{"formula": "TaV2W2Mo", "sg": "Amm2", "xc": "DFT-r2SCAN", "calculated density [g/cc]": 13.50, "mean distance to the closest neighbouring atom [angstrom]": 2.636, "a-axis length [angstrom]": 3.133, "unit-cell edge length b [angstrom]": 4.479, "c lattice constant [angstrom]": 13.09, "mean first-shell distance ⟨R⟩ for the V site [angstrom]": 2.802}
{"formula": "Zn4Si", "sg": "Cmmm, #65", "xc": "DFT-r2SCAN", "calculated density [g/cc]": 6.079, "mean distance to the closest neighbouring atom [angstrom]": 2.531, "a-axis length [angstrom]": 3.975, "unit-cell edge length b [angstrom]": 10.36, "c lattice constant [angstrom]": 3.841, "average nearest-neighbor distance at the 2-coordinate Zn site [angstrom]": 2.539}
{"formula": "LaScGa4", "sg": "P6/mmm", "xc": "DFT-r2SCAN", "calculated density [g/cc]": 6.299, "mean distance to the closest neighbouring atom [angstrom]": 2.719, "a-axis length [angstrom]": 4.351, "c lattice constant [angstrom]": 7.441, "average nearest-neighbor distance at the 3-coordinate Ga site [angstrom]": 2.512}
{"formula": "vacancy-ordered double perovskite Cs2HfBr6", "xc": "DFT-r2SCAN", "calculated density [g/cc]": 4.646, "mean distance to the closest neighbouring atom [angstrom]": 2.900, "a-axis length [angstrom]": 10.97, "average nearest-neighbor distance at the 6-coordinate Hf site [angstrom]": 2.619, "measured": "a = 10.91 Å (K2PtCl6 type)"}
{"formula": "ordered Hf0.5Ti0.5Si2C3", "sg": "Cm, #8", "xc": "DFT-r2SCAN", "calculated density [g/cc]": 4.884, "mean distance to the closest neighbouring atom [angstrom]": 1.920, "a-axis length [angstrom]": 5.532, "unit-cell edge length b [angstrom]": 9.729, "c lattice constant [angstrom]": 5.521, "cell angle beta (conventional cell) [°]": 110.0}
{"formula": "Mg6HgS6Se", "sg": "R3m, #160", "xc": "DFT-HSE06", "calculated density [g/cc]": 3.098, "mean distance to the closest neighbouring atom [angstrom]": 2.462, "a-axis length [angstrom]": 4.063, "c lattice constant [angstrom]": 69.48, "average nearest-neighbor distance at the 4-coordinate Mg site [angstrom]": 2.474}
{"formula": "MnFe2Ge", "sg": "Fm-3m", "xc": "DFT-PBEsol", "calculated density [g/cc]": 8.983, "mean distance to the closest neighbouring atom [angstrom]": 2.431, "a-axis length [angstrom]": 5.614, "average nearest-neighbor distance at the 8-coordinate Ge site [angstrom]": 2.431}
{"formula": "ZnNS3", "sg": "C2/m", "xc": "r2SCAN+D3(BJ)", "calculated density [g/cc]": 3.437, "mean distance to the closest neighbouring atom [angstrom]": 1.862, "a-axis length [angstrom]": 5.602, "unit-cell edge length b [angstrom]": 9.694, "c lattice constant [angstrom]": 6.568, "cell angle beta (conventional cell) [°]": 108.0}
{"formula": "TaAu", "sg": "Cmme, #67", "xc": "DFT-r2SCAN", "calculated density [g/cc]": 17.83, "mean distance to the closest neighbouring atom [angstrom]": 2.835, "a-axis length [angstrom]": 3.826, "unit-cell edge length b [angstrom]": 4.246, "c lattice constant [angstrom]": 8.666, "average nearest-neighbor distance at the 12-coordinate Ta site [angstrom]": 2.922}
{"formula": "ordered Ba0.5Sr0.25Ca0.25Se", "sg": "P2/m, #10", "xc": "DFT-r2SCAN", "calculated density [g/cc]": 4.591, "mean distance to the closest neighbouring atom [angstrom]": 3.136, "a-axis length [angstrom]": 7.805, "unit-cell edge length b [angstrom]": 4.508, "c lattice constant [angstrom]": 7.829, "cell angle beta (conventional cell) [°]": 109.4}
{"formula": "Co3In2B2", "sg": "Cmmm", "xc": "DFT-r2SCAN", "calculated density [g/cc]": 8.545, "mean distance to the closest neighbouring atom [angstrom]": 2.238, "a-axis length [angstrom]": 3.005, "unit-cell edge length b [angstrom]": 19.27, "c lattice constant [angstrom]": 2.873, "average nearest-neighbor distance at the 14-coordinate In site [angstrom]": 2.880}
{"formula": "Ba4PI2Br3", "sg": "Cm, #8", "xc": "DFT-r2SCAN", "calculated density [g/cc]": 4.123, "mean distance to the closest neighbouring atom [angstrom]": 3.280, "a-axis length [angstrom]": 21.21, "unit-cell edge length b [angstrom]": 4.858, "c lattice constant [angstrom]": 9.024, "cell angle beta (conventional cell) [°]": 111.6}
{"formula": "InGa4P4Sb", "sg": "R3m", "xc": "DFT-r2SCAN", "calculated density [g/cc]": 4.647, "mean distance to the closest neighbouring atom [angstrom]": 2.420, "a-axis length [angstrom]": 3.987, "c lattice constant [angstrom]": 49.77, "average nearest-neighbor distance at the 4-coordinate P site [angstrom]": 2.413}
{"formula": "Pb2Sn2TeS2Se", "sg": "Cm", "xc": "DFT-r2SCAN", "calculated density [g/cc]": 6.698, "mean distance to the closest neighbouring atom [angstrom]": 2.890, "a-axis length [angstrom]": 14.49, "unit-cell edge length b [angstrom]": 4.300, "c lattice constant [angstrom]": 7.438, "cell angle beta (conventional cell) [°]": 99.29}
{"formula": "Fr2LiScBr2Cl4", "sg": "I4/mmm, #139", "xc": "DFT-r2SCAN", "calculated density [g/cc]": 4.462, "mean distance to the closest neighbouring atom [angstrom]": 2.801, "a-axis length [angstrom]": 7.430, "c lattice constant [angstrom]": 10.78, "average nearest-neighbor distance at the 6-coordinate Li site [angstrom]": 2.738}
{"formula": "B2 VRu", "sg": "Pm-3m", "case": "+1.5% biaxial strain in the (110) plane", "xc": "DFT-r2SCAN", "calculated density [g/cc]": 9.341, "mean distance to the closest neighbouring atom [angstrom]": 2.574, "shortest center-to-vertex distance in the Ru coordination polyhedron [angstrom]": 2.574, "maximum distance from Ru to its first-shell neighbors [angstrom]": 2.625, "relative change in the (110) interplanar spacing [%]": -1.496}